First-principles data

## a free-standing (0001) film of 4 cation layers cut from hexagonal (P-3m1) La2O3, indexed on a 3.9 × 3.9 × 6.1 Å cell, 2×2 cell, with 1 H2O taken up on each face per 53 Å² cell
LDA on r2SCAN+rVV10 geometries results
remark: not checked against measurements; it may have no barrier to the lower form; only metastable
ΔE with bulk hexagonal (P-3m1) and free H2O at 0 K as references: 253.8 meV per cation

## amorphous 1:4:1 indium-gallium-zinc oxide, In atom (bonded to 5 O; to 6 O without the defect; 2.60 Å from the defect) at an O vacancy (charge 0; the missing O was bonded to 3 In and 1 Ga; nearest metals Ga at 1.6 Å, In at 1.8 Å, In at 2.6 Å, In at 2.7 Å and Ga at 3.2 Å)
r²SCAN results
remark: not checked against measurements; a learned potential made the glass; with the core hole its sign may differ
initial-state ΔBE(In 1s) vs. the In mean in the defect-free film: 0.00 eV
initial-state ΔBE(In 1s) vs. the same atom without the defect: 0.30 eV

## gas-phase protolysis Ti(N(CH3)2)2Cl2 + CH3OH → Ti(N(CH3)2)(CH3O)Cl2 + HN(CH3)2
ωB97X-D3(BJ) results
activation entropy at 298 K and 1 bar relative to the separated reactants on the singlet surface: -184.8 J/(mol K)
ZPE contribution to ΔH‡ relative to the separated reactants on the singlet surface: -2.5 kJ mol⁻¹

## 4H-SiC, F–Sc complex (F_{C}–Sc_{Si}), 4H polytype, charge 0, on the C site with 4 Si at 1.89 Å and the Si site with 4 C at 1.89 to 1.90 Å, atom: Sc with 1 F at 2.01 Å and 3 C at 2.11 to 2.12 Å, part of the defect
HSE06 ΔSCF on r2SCAN geometries results
remark: such values missed their lab check, which had only other elements
Sc 2p BE shift referenced to the scandium-on-silicon defect with charge -1: 1.05 eV

## gaseous AlC9H23N2O, the monomer of Al2(C7H17N2O)2(Me)4 (C7H17N2O has SMILES CN(C)CC([O-])CN(C)C), from the crystal with space group P-1, 1 formula unit per primitive cell, hypothetical packing copied from the In analogue, an ordered model of a disordered crystal
rev-vdW-DF2 results
lowest harmonic frequency ω_min: 26 cm^-1

## gaseous Fe(SiH3)(CO), name: carbonyl(silyl)iron
ωB97M-V//ωB97X-D3(BJ) results
remark: not checked against measurements; a ground state's spin is unsure; spin-contaminated
adiabatic IP (cation undergoes rearrangement): 7.57 eV

## bare GaN(10-10), S atom (in F3S; bonded to 3 F, and to N of the surface) of reacted SF6 (split into F3S (on N), F (on N) and 2 × F (on Ga)), coverage 1.01 per nm²
PBEsol ΔSCF on r2SCAN+rVV10 geometries results
remark: its lab check passed, but had no case like this; other products may be lower; less sure, as electrons probably drifted into a level that the hole pulls down
BE(S 2p3/2) relative to E_vac of the surface prior to adsorption (single-line experimental calibration): 172.77 eV

## Ta-terminated (0001) face of θ-TaN, ordered monolayer of the amine C12H27N (R-NH2 → RNH2*, R = dodecyl)
r2SCAN+rVV10 on rev-vdW-DF2 geometries results
remark: not checked against measurements; the uncoated surface has a lower, rebuilt form; a small difference, which magnifies errors
incremental reaction energy per added molecule (3.84 → 4.48 nm⁻², negative if exothermic): -1.7 eV
incremental reaction energy per added molecule (4.48 → 5.38 nm⁻², negative if exothermic): -1.6 eV

## non-polar orthorhombic (Pbcn) HfO2 with Al on 9.38% of the cation sites and P on 9.38% of the cation sites, stress-free, one quasi-random Hf26Al3P3O64 cell
HSE06 on r2SCAN+rVV10 geometries results
remark: not checked against measurements
calculated energy band gap (counting any defect levels): 5.57 eV

## ordered Mg0.125Zn0.875Se [F-43m], P incorporated on the Mg sublattice (P_{Mg}), ordered alloy
HSE results
PL FWHM (300 K, hole capture, initial charge 0): 0.51 eV

## one Rh atom filling a single Ti vacancy 0.4 Å beneath the Si/Ti-terminated (210) facet of TiSi, axes b < c < a
BEEF-vdW on rescaled rev-vdW-DF2 geometries results
remark: the same calculation in rev-vdW-DF2 missed its lab check on pure metals
energy to replace one titanium atom with rhodium using the elemental solids as reservoirs: -0.13 eV
energy of the impurity at this site relative to the same kind of site 5.1 Å deep (negative means more stable here): -1.26 eV

## a single Au adatom on monolayer 1T-HfSe2
GGA-PBEsol results
remark: the same calculation in r2SCAN+rVV10 missed its lab check on barriers
adatom migration barrier for hopping in the most favorable direction: 0.268 eV

## scission of surface-bound Al(C2H5)Cl into surface-bound AlCl and C2H5 on the Al/Ru termination of RuAl(110)
RPBE//rev-vdW-DF2 results
remark: an earlier saddle may be higher
activation barrier relative to the adsorbed reactant: 0.33 eV

## Pb2ZrTiO6 [R3m], interstitial Au
r2SCAN with HSE06 band edges results
remark: a lower state may be missing
ZPL energy for electron capture by the +3 charge state: 2.17 eV
relaxation energy for electron capture in charge state +3: 1.19 eV
PL band width W(300 K) for electron capture by the +3 state: 0.72 eV

## a Mo vacancy near the interface of h-BN on monolayer MoS2, 3.1 Å into the monolayer MoS2 from interface 2, at a site bonded to 6 S
HSE06+D3(BJ) results
remark: one site in one model; one charge is only metastable; includes a wider rearrangement of the stack; the carrier is trapped on other atoms nearby; not converged with the cell's size; this method missed its lab check
mass-weighted displacement ΔQ between charge states -2 and -3: 1.4 amu^½ Å

## interstitial H near the pseudomorphic In0.5Ga0.5P/GaAs(001) interface, 7.1 Å into the GaAs from interface 1, bonded to 1 As + 1 Ga at charge +1, bonded to 1 Ga at charge -1, Fermi level at the VBM of GaAs, against H2 molecules
HISS results
remark: one site in one model; not checked against measurements
defect formation energy in charge state +1: 0.65 eV
defect formation energy in charge state 0: 2.07 eV
defect formation energy in charge state -1: 2.70 eV

## uncovered (111) face of copper, surface Cu atom (bonded to 9 Cu, and to C of the adsorbate; 0.1 Å above the adsorbate-free surface's top heavy atom; one of 5 alike) beside the adsorbed product of the step ZnEt* → Zn* + Et* (earlier: ZnEt2 dissociates at its bond to Et), θ = 1.14 nm⁻²
r2SCAN ΔSCF on r2SCAN+rVV10 geometries results
remark: its lab check passed, but had no case like this; the product may have lower forms
binding energy of the Cu 2p3/2 photoemission line (zero at the Fermi level, calibrated using one measured line): 932.64 eV
XPS chemical shift of Cu 2p3/2 from the substrate component: -0.17 eV
Cu 2p3/2 initial-state shift vs. the substrate line: -0.15 eV
final-state contribution to the Cu 2p3/2 core-level shift relative to the substrate peak: -0.02 eV

## beta-Si3N4, Os incorporated on the Si sublattice (Os_{Si}), charge -1, spin 1/2, about Cs symmetry, nucleus: N with 3 Si at 1.72 to 1.75 Å, 4.55 Å from the atom with the most spin, mean of 2 alike
r2SCAN on HSE06 geometries results
¹⁴N nuclear quadrupole coupling constant: -2.26 MHz
site spin magnetisation (Voronoi-cell integration): 0.010 electrons

## reaction Ni(tmeda)Cl* → Ni(tmeda)* + Cl* on Al-terminated NiAl(100), tmeda: tetramethylethylenediamine
RPBE//rev-vdW-DF2 results
activation barrier relative to the adsorbed reactant: 0.16 eV

## single added Ni atom in borophosphosilicate glass of composition B:P:Si = 3:2:14, charge q = 0, average of all cells
r²SCAN results
remark: not checked against measurements; the glass is a bond-switching model; an electronic state is unsure
barrier for 10 Å migration out of its deepest site: 1.81 eV

## V_O near the Al2O3/InAs(001) interface (In-terminated InAs), 1.8 Å into the amorphous Al2O3 from interface 2, the lower cation-terminated (001) face of InAs against Al2O3, at a site bonded to 3 Al
TASK results
remark: one site in one model; one charge is only metastable; the defect moves or rebonds away from this site; not converged with the cell's size; a lower structure may be missing; the same calculation in HSE06 missed its lab check
ε(+2/0) − E_VBM, InAs: 2.51 eV

## amorphous 2:1:3 indium-gallium-zinc oxide, O atom (bonded to 1 In and 3 Zn; to 1 In and 2 Zn without the defect; 2.76 Å from the defect) at interstitial H (charge -1; as H on metal; nearest metals Zn at 1.6 Å, In at 1.9 Å, In at 3.1 Å, In at 3.3 Å and Zn at 3.5 Å)
r²SCAN results
remark: such values missed their lab check; a learned potential made the glass; usually not the lowest form at this charge
electric quadrupole coupling constant C_Q of the O-17 nucleus: -3.18 MHz
EFG asymmetry parameter η: 0.25

## α-cristobalite SiO2(101) with a single-silanol density of 4.9 nm⁻², band of the bend of OH bonded to Hf (the higher in wavenumber of 2 such; one mode per cell) at the reacting site after the step O-Hf(NEtMe)(OH)2* + H2O → O-Hf(OH)3* + HNEtMe (earlier: Hf(NEtMe)4 binds at O-H and loses NEtMe as HNEtMe, then H2O replaces the grafted group's NEtMe with OH, releasing HNEtMe (twice)), simulation cell of 1.6 nm²
rev-vdW-DF2 results
remark: not checked against measurements; the product may have lower forms; less sure, as it couples to atoms that were held
absolute IR intensity A per cell (E-field perpendicular to the surface): 11 km/mol

## alpha-Al2O3 [R-3c], Mg on Al's site next to N on O's site, in its lowest form at each charge
DD-r2SCAN results
remark: the supercell may bias an open shell's anisotropy; not checked against measurements
∂E^f/∂ε_biax, (001) plane, tensile ε > 0, q = +1, E_F = VBM: -194 meV/%
strain derivative of the defect formation energy for uniaxial stress along [100] (tensile strain positive), charge state +1, E_F at the VBM, minimum over defect orientations: -101 meV/%
maximum strain derivative of the defect formation energy over orientations, uniaxial tension along [100], charge state +1, Fermi level at the VBM: -49 meV/%

## amorphous 3:1:1 indium-gallium-zinc oxide, O atom (bonded to 4 In; 3.98 Å from the defect) at an O vacancy (charge 0; the missing O was bonded to 2 In and 2 Zn; nearest metals Zn at 1.6 Å, Zn at 1.8 Å, In at 1.8 Å, In at 2.5 Å and Zn at 3.7 Å)
r²SCAN results
remark: such values missed their lab check; a learned potential made the glass
electric quadrupole coupling constant C_Q of the O-17 nucleus: 2.65 MHz
EFG asymmetry parameter η: 0.38

## baddeleyite-type HfO2, Nb–N complex (Nb_{Hf}–N_{i}), ground-state configuration in each charge state
DD-r2SCAN results
remark: the pair may not be bound; not checked against measurements
charge-state transition level (+3/+2) referenced to the VBM: 2.08 eV
pressure coefficient of the (+3/+2) transition level relative to the valence band maximum: -5 meV/GPa
d(E_C − E_T)/dp, +3/+2 level: 13 meV/GPa

## reaction Ru(EtCp)(dmpd)* + H* → Ru(EtCp)* + Hdmpd* on Ru(10-15), Hdmpd: 2,4-dimethyl-1,3-pentadiene, dmpd: 2,4-dimethylpentadienyl
harmonic transition-state theory on optB88-vdW//rev-vdW-DF2 results
remark: the same calculation in rev-vdW-DF2 missed its lab check on barriers; an adsorbate's ring lies on the surface, and has nearly left its metal; the barrier may be far too high, as the path may not begin at the reactant's lowest pose; only an estimate, as no saddle converged
log10 of the site-normalized backward rate constant in s⁻¹ at unit coverages, 300 °C: -16.0

## a-InZnO (In:Zn = 1:2), O atom (of a hydroxyl; neighbours Zn at 2.07 Å (which has 5 O), Zn at 2.13 Å (4 O), In at 2.36 Å (6 O); H at 0.968 Å; 0.97 Å from the defect) at interstitial H (charge +1; as a hydroxyl; nearest metals Zn at 2.5 Å, Zn at 2.5 Å, Zn at 2.7 Å, Zn at 2.7 Å and In at 2.8 Å)
LAK ΔSCF on r2SCAN geometries results
remark: a learned potential made the glass; without the cell's charged background, about 0.2 eV higher per unit of positive charge
ΔBE(O 1s) relative to the O mean in the defect-free film: 1.60 eV

## near-interfacial V_Si center in a SiO2-on-Si(111) stack, 4.9 Å into the Si from interface 1, Si coordination 4
HSE results
remark: one site in one model; shallow levels aren't counted; a nearby site is lower; a lower state of another sort isn't counted
thermodynamically stable charge state with the Fermi level at the Si valence band maximum: 0.00 e
stable charge state at the Si CBM: -1 e

## reaction AlH3(N(CH3)3)* → AlH2(N(CH3)3)* + H* on Al/Rh-terminated RhAl(110) precovered with 3.0 CH2CHCH2 per nm², A = 1.01 nm²
harmonic transition-state theory on optB88-vdW//rev-vdW-DF2 results
remark: the same calculation in rev-vdW-DF2 missed its lab check on clean surfaces' barriers; may be too fast, as any rise to the separated fragments isn't counted
log10 of the forward rate coefficient in s⁻¹ at 200 °C: 10.7
log10 of the forward rate coefficient in s⁻¹ at 300 °C: 11.1
log10 of the forward rate coefficient in s⁻¹ at 400 °C: 11.4
log10 of the unblocked reaction probability per gas-surface encounter at 300 °C (no blocking by the layer): 0.0

## isolated Y adatom on Hf(0001)
GGA-PBEsol results
minimum adatom–Hf distance in the ground-state adsorption geometry: 3.08 Å
h_ad at the global-minimum site (zero at the clean surface's outermost atom): 2.43 Å
Hirshfeld spin moment (absolute value) of the adsorbed atom at its global-minimum adsorption site: 0.00 μ_B

## uncovered (0001) face of cobalt, N atom (bonded to H, C and N) of intact adsorbed 1,2,4-triazole, θ = 1.19 nm⁻²
RPBE ΔSCF on r2SCAN+rVV10 geometries results
remark: not checked against measurements
core-level N 1s binding-energy shift (relative to N bonded to H, C and N in gaseous triazole, after adding the adsorbate-free surface's work function): -1.69 eV